DFT results

- the aqueous cleavage of the Ti-N bond of Ti(OH)3-NHTi(OH)3 (a cluster model of the oxidised surface of a nitride of Ti) by OH⁻, 3 further explicit waters, etchant at 1 mol/L, hydrolysis: ωB97M-V/C-PCM//B3LYP-D4 (remark: this method missed its lab check; the change with temperature is unreliable; the metal has fewer neighbors than in many solids, so may react far more easily than its film; the metal may hold too few waters; ωB97M-V's barriers on metals are below measured ones; forms with a further bridge, which can be much lower, were left out) log10 of the per-bond transition state theory rate in s⁻¹ at 80 °C in 1 M etchant 12.9
- oxidative attack of H2O2 on the Si–Si bond of Si(OH)3–SiH3 (a cluster representing silicon) in water, stepwise oxidative pathway, 1 M etchant, 6 added explicit waters: r2SCAN-D4/SMD//B3LYP-D4 (remark: this method missed its lab check; the change with temperature is unreliable) log10 of the per-bond transition state theory rate in s⁻¹ at 80 °C in 1 M etchant 3.1